Calculated properties

* NbMo3Co3 (P-6m2, no. 187): GGA-PBEsol density of states N(E) averaged over approximately E_F ± 0.2 eV 0.978 states/eV per atom
* U2CoC2 (I4/mmm, no. 139): HSE second-order elastic constant C33 326.5 GPa, second-order elastic constant C44 10.62 GPa, ν_H 0.418
* PdCu2Te6 (P-31m), +1% biaxial strain in the (0001) plane: r²SCAN calculated bandgap energy 0.00 eV
* Sr2RhPtSi2 (P-4m2, no. 115): AM05 density of states N(E) averaged over approximately E_F ± 0.2 eV 0.417 states/eV per atom
* WHfS2Te2 (P-3m1, no. 164), -1% biaxial strain in the (0001) plane: rev-vdW-DF2 average volume per atom 21.9 Å^3/atom
* PuSi3 (P4/mmm, no. 123): HISS calculated bandgap energy 0.00 eV
* A15 V3Pd, +3.38% shear strain between [001] and [110]: GGA-PBEsol density of states N(E) averaged over approximately E_F ± 0.2 eV 1.584 states/eV per atom, energy difference ΔE with respect to the unstrained lattice 3.039 meV per atom, τ_shear 2.243 GPa
* Ba2SrGaO (P4/mmm, no. 123): HSE second-order elastic constant C33 69.28 GPa, second-order elastic constant C44 25.70 GPa, ν_H 0.239, polycrystalline longitudinal sound velocity 3.630 km s⁻¹, transverse wave speed c_T in a polycrystalline solid 2.126 km s⁻¹, Θ_D (elastic) 224.3 K